Calculated properties

- (10-12)-oriented Sm2HfN3 surface (#164): RPBE (remark: on (10−12), N next to Hf and Sm, H to N) RPBE dissociative adsorption energy of NH3 (adjacent fragments) -0.59 eV
- (11-20)-oriented TiMnNi4Cu3Al5 surface (#160): RPBE (remark: on (11−20), N next to Cu and Ti, H to Ni and Ti) RPBE dissociative adsorption energy of NH3 (adjacent fragments) -0.87 eV